| crystal | space group | functional | remark | formation enthalpy [eV atom⁻¹] |
|---|---|---|---|---|
| hexagonal InAlSn₄As₂ | P6̄m2 | vdW-DF2 | doubtful: it includes the strain energy of another functional's geometry | 0.28 |
| monoclinic Mg₄SSeTe₂ | Cm | r2SCAN+D4 | doubtful: it includes the strain energy of another functional's geometry | -1.29 |
| hexagonal BaMn₃SnO₉ | P6̄c2 | PBE+U | - | -1.90 |
| trigonal CSi₁₁ | P3m1 | DFT-PBEsol | - | 0.17 |
| orthorhombic WMoSi₄ | Cmme | DFT (LDA) | doubtful: it includes the strain energy of another functional's geometry | -0.50 |
| monoclinic Li₂H₂PCl | Pm | DFT-PBEsol | doubtful: it includes the strain energy of another functional's geometry | -0.66 |
| B6AlSb7 | R3 | DFT-PBE | - | 0.37 |
| tetragonal Mg₂CdZnSe₄ | P4mm | PBE+D2 | - | -0.78 |